DFT results

GGA-PBEsol predicts that Cd2Zn2TeS3 [Cm] has a formation energy referenced to the P3m1 phases of CdZnTe2 and CdZnS2 of 39.27 meV/atom. PBEsol+D3(BJ) predicts that Cd4Zn4Te3S5 [Cm, monoclinic] (remark: doubtful: it includes the strain energy of another functional's geometry) has a formation energy referenced to the P3m1 phases of CdZnTe2 and CdZnS2 of 28.98 meV/atom.